With the study of a defect (r2SCAN, against HSE06's band edges), we obtain for Na in an interstitial position (Naᵢ) in stannite SnZnCu₂S₄ a defect formation energy for a midgap Fermi level, minimized over the allowed atomic chemical potentials of 1.91 eV and an interstitial E_f at E_F = E_g/2 (elemental chemical potential) of 0.13 eV.
With the study of a defect (r2SCAN, against HSE06's band edges), we obtain for Mn replacing Al (Mn_Al) in monoclinic Al₂Cu₂Se₃S [C2] a defect formation energy for a midgap Fermi level, minimized over the allowed atomic chemical potentials of -0.22 eV.
With the study of a defect (r2SCAN+rVV10, against HSE06's band edges), we obtain for interstitial Al in PrTeI [Pmmn] a defect formation energy for a midgap Fermi level, minimized over the allowed atomic chemical potentials of 1.11 eV and an interstitial E_f at E_F = E_g/2 (elemental chemical potential) of 1.11 eV.
With the study of a defect (r2SCAN, against HSE06's band edges), we obtain for H in an interstitial position (Hᵢ) in monoclinic Ca₆Si₂O [P2₁/c] a defect formation energy for a midgap Fermi level, minimized over the allowed atomic chemical potentials of -0.08 eV.
With the study of a defect (r2SCAN, against HSE06's band edges), we obtain for C in an interstitial position (Cᵢ) in monoclinic HfO₂ [P2₁/c] a defect formation energy for a midgap Fermi level, minimized over the allowed atomic chemical potentials of 4.90 eV and an interstitial E_f at E_F = E_g/2 (elemental chemical potential) of 4.90 eV.
Calculations on H in an interstitial position (Hᵢ) in alpha-Al₄SiC₄ with the study of a defect (r2SCAN, against HSE06's band edges) yield a defect formation energy for a midgap Fermi level, minimized over the allowed atomic chemical potentials of 1.25 eV.
Calculations on interstitial Cu in Ag2CdSnTe4 [I-42m] with the study of a defect (r2SCAN, against HSE06's band edges) yield a defect formation energy for a midgap Fermi level, minimized over the allowed atomic chemical potentials of 0.75 eV and an interstitial E_f at E_F = E_g/2 (elemental chemical potential) of 0.60 eV.
With the study of a defect (r2SCAN, against HSE06's band edges), we obtain for Zn in an interstitial position (Znᵢ) in orthorhombic magnesium carbide (Mg₂C₃) [Pnnm] a defect formation energy for a midgap Fermi level, minimized over the allowed atomic chemical potentials of 3.00 eV and an interstitial E_f at E_F = E_g/2 (elemental chemical potential) of 2.75 eV.
Calculations on a C-on-N antisite defect (C_N) in trigonal Hf₂CN₄ [P3̄m1] with the study of a defect (r2SCAN, against HSE06's band edges, with one trapped carrier's self-interaction removed) yield a defect formation energy for a midgap Fermi level, minimized over the allowed atomic chemical potentials of 2.13 eV.
With the study of a defect (r2SCAN, against HSE06's band edges), we obtain for vanadium replacing Al in cubic ordered Ga₀.₇₅Al₀.₂₅P [P4̄3m] a defect formation energy for a midgap Fermi level, minimized over the allowed atomic chemical potentials of 1.52 eV.
Calculations on Ge on Te's site in BeTe [F-43m] with the study of a defect (r2SCAN, against HSE06's band edges, with one trapped carrier's self-interaction removed) yield a defect formation energy for a midgap Fermi level, minimized over the allowed atomic chemical potentials of 2.14 eV.
With the study of a defect (r2SCAN+rVV10, against HSE06's band edges), we obtain for Cr on Al's site in In7AlAs8 [F-43m] a defect formation energy for a midgap Fermi level, minimized over the allowed atomic chemical potentials of 1.29 eV and an E_form (lowest-energy defect site, midgap E_F, growth conditions favouring the defect) of 1.29 eV.
With the study of a defect (r2SCAN, against HSE06's band edges), we obtain for N replacing O (N_O) in K2NiF4-type Ca₂GeO₄ [I4/mmm] a defect formation energy for a midgap Fermi level, minimized over the allowed atomic chemical potentials of 2.29 eV.
With the study of a defect (r2SCAN, against HSE06's band edges), we obtain for interstitial O in AgCuHgSiSe4 [I-4] a defect formation energy for a midgap Fermi level, minimized over the allowed atomic chemical potentials of 2.94 eV and an interstitial E_f at E_F = E_g/2 (elemental chemical potential) of -1.27 eV.
Calculations on interstitial Li in vysotskite (PdS) [P42/m] with the study of a defect (r2SCAN, against HSE06's band edges) yield a defect formation energy for a midgap Fermi level, minimized over the allowed atomic chemical potentials of 0.22 eV and an interstitial E_f at E_F = E_g/2 (elemental chemical potential) of -1.62 eV.
Calculations on P in an interstitial position (Pᵢ) in tetragonal In₂CuAsS₂ [I4̄m2] with the study of a defect (r2SCAN, against HSE06's band edges) yield a defect formation energy for a midgap Fermi level, minimized over the allowed atomic chemical potentials of 1.89 eV and an interstitial E_f at E_F = E_g/2 (elemental chemical potential) of 1.75 eV.
With the study of a defect (r2SCAN, against HSE06's band edges, with one trapped carrier's self-interaction removed), we obtain for Al replacing In (Al_In) in triclinic ordered In₀.₅Ga₁.₅O₃ [P1̄] a defect formation energy for a midgap Fermi level, minimized over the allowed atomic chemical potentials of 0.10 eV.
With the study of a defect (r2SCAN, against HSE06's band edges), we obtain for interstitial Au in BaBi2O6 [P-31m] a defect formation energy for a midgap Fermi level, minimized over the allowed atomic chemical potentials of 0.58 eV and a gold interstitial defect formation energy relative to the pure element, with the Fermi level at midgap of -0.13 eV.
With the study of a defect (r2SCAN, against HSE06's band edges, with one trapped carrier's self-interaction removed), we obtain for Li replacing Mg (Li_Mg) in chalcopyrite MgSiAs₂ [I4̄2d] a defect formation energy for a midgap Fermi level, minimized over the allowed atomic chemical potentials of 0.34 eV.
With the study of a defect (r2SCAN, against HSE06's band edges), we obtain for Pt replacing Ag (Pt_Ag) in orthorhombic CdAg₂SiS₄ [Pmn2₁] a defect formation energy for a midgap Fermi level, minimized over the allowed atomic chemical potentials of 1.76 eV.
With the study of a defect (r2SCAN, against HSE06's band edges), we obtain for a Se vacancy defect (Va_Se) in rhombohedral VCu₃Se₃S [R3m] a defect formation energy for a midgap Fermi level, minimized over the allowed atomic chemical potentials of 2.76 eV.
With the study of a defect (r2SCAN+rVV10, against HSE06's band edges), we obtain for Ta replacing Mo (Ta_Mo) in hexagonal ordered W₀.₇₅Mo₀.₂₅Se₂ [P6̄m2] a defect formation energy for a midgap Fermi level, minimized over the allowed atomic chemical potentials of -0.47 eV.
With the study of a defect (r2SCAN, against HSE06's band edges), we obtain for Al in an interstitial position (Alᵢ) in cubic TiSrO₃ [Pm3̄m] a defect formation energy for a midgap Fermi level, minimized over the allowed atomic chemical potentials of -0.55 eV and an interstitial E_f at E_F = E_g/2 (elemental chemical potential) of -1.11 eV.
Calculations on interstitial Fe in Sn3GeO8 [Immm] with the study of a defect (r2SCAN, against HSE06's band edges) yield a defect formation energy for a midgap Fermi level, minimized over the allowed atomic chemical potentials of -0.10 eV and an interstitial E_f at E_F = E_g/2 (elemental chemical potential) of -0.29 eV.
With the study of a defect (r2SCAN, against HSE06's band edges), we obtain for Fe replacing In (Fe_In) in orthorhombic calcium indium oxide (Ca₃In₂O₆) [Pmc2₁] a defect formation energy for a midgap Fermi level, minimized over the allowed atomic chemical potentials of 0.51 eV.
With the study of a defect (r2SCAN, against HSE06's band edges), we obtain for S in an interstitial position (Sᵢ) in monoclinic Mg₂Ge₂As₃P [C2] a defect formation energy for a midgap Fermi level, minimized over the allowed atomic chemical potentials of 2.81 eV and an interstitial E_f at E_F = E_g/2 (elemental chemical potential) of 0.71 eV.
With the study of a defect (r2SCAN+rVV10, against HSE06's band edges), we obtain for a B vacancy defect (v_B) in zinc-blende BP [F4̄3m] a defect formation energy for a midgap Fermi level, minimized over the allowed atomic chemical potentials of 3.46 eV.
With the study of a defect (r2SCAN+rVV10, against HSE06's band edges), we obtain for Br replacing Se (Br_Se) in tetragonal Bi₃O₂Se₃ [I4/mmm] a defect formation energy for a midgap Fermi level, minimized over the allowed atomic chemical potentials of 1.01 eV.
Calculations on Zn replacing Bi (Zn_Bi) in tetragonal Bi₂O₂Te [I4/mmm] with the study of a defect (r2SCAN, against HSE06's band edges) yield a defect formation energy for a midgap Fermi level, minimized over the allowed atomic chemical potentials of 1.07 eV.
Calculations on Al on Sn's site in Mg2SnGeP4 [I-4] with the study of a defect (r2SCAN, against HSE06's band edges) yield a defect formation energy for a midgap Fermi level, minimized over the allowed atomic chemical potentials of 0.41 eV and an E_form (lowest-energy defect site, midgap E_F, growth conditions favouring the defect) of 0.41 eV.
With the study of a defect (r2SCAN, against HSE06's band edges), we obtain for F in an interstitial position (Fᵢ) in tetragonal CeNBr [P4/nmm] a defect formation energy for a midgap Fermi level, minimized over the allowed atomic chemical potentials of 2.46 eV and an interstitial E_f at E_F = E_g/2 (elemental chemical potential) of -2.49 eV.
With the study of a defect (r2SCAN, against HSE06's band edges), we obtain for Cr replacing Ti (Cr_Ti) in monoclinic scandium titanium oxide (Sc₂Ti₂O₇) [C2/m] a defect formation energy for a midgap Fermi level, minimized over the allowed atomic chemical potentials of 0.20 eV and an E_form (lowest-energy defect site, midgap E_F, growth conditions favouring the defect) of 0.20 eV.